transition-state theory on r2SCAN+rVV10 (no better than guessing on published processes) gives the initial uptake of bis(ethylcyclopentadienyl)ruthenium after the inhibitor butanal (100 Pa; a layer with a one-molecule gap in each cell wherever it stays) on bare Ru(0001) versus amorphous Al2O3 with 7.2 OH per nm² (precursor at 10 Pa) (remark: this method missed its lab check on sticking probabilities; first steps on ideal surfaces, not a film's selectivity; one patch of a glass that a learned potential made; the slab has a lower form; this approach missed its lab check on selectivity; uptake on Al2O3 is rough; uptake on Ru(0001) may be too high) a log10 of the uptake rate ratio of Ru(0001) to Al2O3 at 150 °C of 17.6, a log10 of the uptake rate ratio of Ru(0001) to Al2O3 at 250 °C of 15.4 and a log10 of the uptake rate ratio of Ru(0001) to Al2O3 at 350 °C of 13.9.